First-principles data

## TaPt$_2$, (001)-oriented slab, around 10 Å in thickness
WC results
density of states within about 0.2 eV of the Fermi energy: 0.582 states/eV per atom

## AgCd$_2$AlS$_4$ (100) (I-42m, tetragonal), 8.6-Å-thick slab
PET-MAD-S 1.6 (machine-learned potential) results
surface formation energy: 0.7 J/m^2

## Mo$_2$Mn$_3$Co (R-3m, rhombohedral)
AM05 results
E$_f$: -0.1 eV/atom

## Ag$_2$ZnF$_5$ (001) (Cmcm, orthorhombic), 10.6-Å-thick slab
DFT (LDA) results
density of states within about 0.2 eV of the Fermi energy: 0.707 states/eV per atom

## Sn$_2$Si$_3$ (Cm, monoclinic)
DFT-r2SCAN results
remark: doubtful: the average over energy may be far from the value at the Fermi level itself, and can even change the other way
density of states within about 0.4 eV of the Fermi energy: 0.060 states/eV per atom

## Ir2Pt (P-3m1), (0001) surface, 20.0 Å film
DFT-HSE06 results
remark: doubtful: it includes the strain energy of another functional's geometry
surface formation energy: 3.1 J/m^2

## lanthanum scandium oxide (11-20) (P-6m2, hexagonal), 17.8-Å-thick slab
DFT-PBEsol results
electron affinity: 4.2 eV

## YAl6 (P4/nbm), Zr substituting for Y, 1 in 4
DFT-HSE06 results
density of states within about 0.4 eV of the Fermi energy: 0.248 states/eV per atom